[r²SCAN] monoclinic V5KSe8 (Cm): mean phonon frequency (K) = 89 cm-1, mean phonon frequency (V) = 199 cm-1, mean phonon frequency (Se) = 150 cm-1
[r²SCAN+U] tetragonal Ni2KRb2F7 (I4/mmm): mean phonon frequency (Rb) = 97 cm-1, mean phonon frequency (K) = 133 cm-1, mean phonon frequency (Ni) = 235 cm-1, mean phonon frequency (F) = 259 cm-1
[r²SCAN+rVV10] Sn2Sb2Se5 (P-3m1): mean phonon frequency = 98 cm-1, Debye temperature of the mean phonon frequency = 187 K, widest phonon gap = 0 cm-1, zero point energy = 18.1 meV/atom, isochoric specific heat at 298 K = 0.251 J/(g K)
[r²SCAN+rVV10] trigonal AsTeCl (P3m1): mean phonon frequency (As) = 139 cm-1, mean phonon frequency (Te) = 109 cm-1, mean phonon frequency (Cl) = 124 cm-1
[r²SCAN+rVV10] BaBAsS4 (Pnma): mean phonon frequency (Ba) = 81 cm-1, mean phonon frequency (B) = 645 cm-1, mean phonon frequency (As) = 164 cm-1, mean phonon frequency (S) = 241 cm-1
[r²SCAN+rVV10] trigonal CaBr2·6H2O (P321): mean phonon frequency (Ca) = 196 cm-1, mean phonon frequency (O) = 379 cm-1, mean phonon frequency (H) = 1638 cm-1, mean phonon frequency (Br) = 83 cm-1
[r²SCAN+U] Rb3FeO3 (C2/m): mean phonon frequency (Rb) = 88 cm-1, mean phonon frequency (Fe) = 260 cm-1, mean phonon frequency (O) = 328 cm-1
[r²SCAN+U] BaDyFe4O7 (P1): mean phonon frequency (Ba) = 88 cm-1, mean phonon frequency (Dy) = 131 cm-1, mean phonon frequency (Fe) = 206 cm-1, mean phonon frequency (O) = 387 cm-1
[r²SCAN+U] orthorhombic CrY2SbO7 (Imma): mean phonon frequency (Y) = 172 cm-1, mean phonon frequency (Cr) = 311 cm-1, mean phonon frequency (Sb) = 254 cm-1, mean phonon frequency (O) = 454 cm-1
[r²SCAN] Co3Ni (P63/mmc): mean phonon frequency (Co) = 217 cm-1, mean phonon frequency (Ni) = 215 cm-1
[r²SCAN+rVV10] trigonal K2RbBr3 (P-3m1): mean phonon frequency (Rb) = 76 cm-1, mean phonon frequency (K) = 112 cm-1, mean phonon frequency (Br) = 76 cm-1
[r²SCAN+rVV10] monoclinic C4H12N2NiO6S2 (P2_1/c): mean phonon frequency (N) = 677 cm-1, mean phonon frequency (H) = 1735 cm-1, mean phonon frequency (Ni) = 206 cm-1, mean phonon frequency (C) = 823 cm-1, mean phonon frequency (O) = 491 cm-1, mean phonon frequency (S) = 651 cm-1
[r²SCAN] orthorhombic IrMg2BiO8 (Cmmm): mean phonon frequency = 380 cm-1, Debye temperature of the mean phonon frequency = 729 K, widest phonon gap = 36 cm-1, zero point energy = 70.7 meV/atom, isochoric specific heat at 298 K = 0.385 J/(g K)
[r²SCAN] double perovskite RuLuBa2O6: mean phonon frequency (Ba) = 101 cm-1, mean phonon frequency (Lu) = 144 cm-1, mean phonon frequency (Ru) = 271 cm-1, mean phonon frequency (O) = 383 cm-1
[r²SCAN] rhombohedral Ag3Y3TeS8 (R-3m): mean phonon frequency (Ag) = 43 cm-1, mean phonon frequency (Y) = 135 cm-1, mean phonon frequency (Te) = 122 cm-1, mean phonon frequency (S) = 211 cm-1
[r²SCAN] monoclinic ZnCuF4 (C2/c): mean phonon frequency (Cu) = 210 cm-1, mean phonon frequency (Zn) = 184 cm-1, mean phonon frequency (F) = 301 cm-1